[HISS + transition-state theory with a kT/h prefactor] an O vacancy near the interface of amorphous HfO2 on monolayer WSe2, 1.5 Å into the amorphous HfO2 from interface 2, total charge +1, reaction: H in the O vacancy → the vacancy + H on a nearby anion (remark: one path at one site in one model; may include a change elsewhere in the stack; not checked against measurements): log10(k_forward [s⁻¹]), ZPE included, at 125 °C = -17.3, log10(k_forward [s⁻¹]), ZPE included, at 400 °C = -4.7, log10 of the backward rate constant in s⁻¹, including ZPE correction, at 125 °C = 7.1, log10 of the backward rate constant in s⁻¹, including ZPE correction, at 400 °C = 9.7
[r²SCAN with semicore states] gallium zinc oxide (amorphous, 5 Ga per 1 Zn), Ga atom (bonded to 5 O at 1.91 to 2.05 Å), quenched sample no. 3, free of defects (remark: such values missed their lab check; a learned potential made the glass): ⁷¹Ga quadrupole coupling C_Q (eQV_zz/h) = 14.0 MHz